First-principles data

According to r2SCAN meta-GGA, tetragonal Be2PdO3 (P42/mmc) has a net moment of 0.00 μB/atom.